## SnWO$_{5}$ (Pmn2$_{1}$, #31)
DFT (PBE) results
remark: doubtful: it includes the strain energy of another functional's geometry
formation energy: -1.71 eV per atom

## MgZnSn$_{4}$O$_{10}$ (Amm2, #38)
DFT (PBEsol) results
remark: doubtful: it includes the strain energy of another functional's geometry
formation energy: -1.81 eV per atom

## ScInAlN$_{3}$ (P3m1, #156)
PET-OMAD-S (machine-learned potential) results
formation energy: -1.01 eV per atom

## Cd$_{6}$SSe$_{4}$Te (P3m1, #156)
DFT-LDA results
remark: doubtful: it includes the strain energy of another functional's geometry
formation energy: -0.48 eV per atom

## TiWRu$_{3}$Ni$_{3}$ (Pmm2, #25)
DFT (PBE) results
formation energy: -0.19 eV per atom

## β-cadmium indium selenide (I$\bar{4}$, #82)
DFT (PBE) results
formation energy: -0.60 eV per atom

## Ge$_{4}$Bi$_{3}$SbTe$_{10}$ (Pm, #6)
DFT (PBEsol) results
remark: doubtful
formation energy: -0.09 eV per atom

## Ni2P2S3Se3 (R3)
DFT-LDA results
remark: doubtful: it includes the strain energy of another functional's geometry
formation energy: -0.20 eV per atom

## NbV2Si6 (C222)
rev-vdW-DF2 results
remark: doubtful: it includes the strain energy of another functional's geometry
formation energy: -0.46 eV per atom

## RhNiAl$_{2}$ (P4/mmm, #123)
DFT (PBE) results
formation energy: -0.85 eV per atom

## Zr4CN (P2/c)
SevenNet-0 (machine-learned potential) results
formation energy: -0.92 eV per atom

## HfCrSi (Pnma, #62)
DFT (PBE) results
formation energy: -0.59 eV per atom

## IrNi$_{3}$Cu$_{2}$Al$_{4}$ (P3m1, #156)
DFT (PBE) results
formation energy: -0.36 eV per atom

## AlB3N4 (Pmm2)
SevenNet-0 (machine-learned potential) results
remark: doubtful: it includes the strain energy of another functional's geometry
formation energy: -0.90 eV per atom

## Ta4WS8 (P-3m1)
r2SCAN meta-GGA results
remark: doubtful: it includes the strain energy of another functional's geometry
formation energy: -0.98 eV per atom

## InGaScSb$_{3}$ (I4mm, #107)
DFT (PBE) results
formation energy: -0.25 eV per atom

## Ni$_{4}$B$_{3}$ (C2/c, #15)
DFT-LDA results
formation energy: -0.35 eV per atom
observed: Ni4B3 (orthorhombic, Pnma): formation enthalpy = -179.1 kJ/mol (298 K)

## ordered HgS$_{0.8}$Se$_{0.2}$ (R3m, #160)
r2SCAN+D4 results
remark: doubtful: it includes the strain energy of another functional's geometry
formation energy: -0.22 eV per atom

## Zn2TiMnO6 (P4/mmm)
DFT-LDA results
remark: not the ground state
formation energy: -1.77 eV per atom

## ordered Mg$_{0.25}$Zn$_{0.75}$Te (Pm, #6)
MACE-MPA-0 (machine-learned potential) results
formation energy: -0.59 eV per atom

## TiIr$_{3}$O$_{8}$ (P2/m, #10)
DFT-LDA results
formation energy: -1.73 eV per atom

## Ga3AlN2P2 (Cm)
DFT (PBE) results
remark: doubtful: it includes the strain energy of another functional's geometry
formation energy: -0.39 eV per atom

## SrAgSBr (P4/nmm, #129)
SevenNet-0 (machine-learned potential) results
formation energy: -1.26 eV per atom

## Ta$_{2}$WTiSi$_{4}$ (Pmm2, #25)
DFT (PBEsol) results
formation energy: -0.35 eV per atom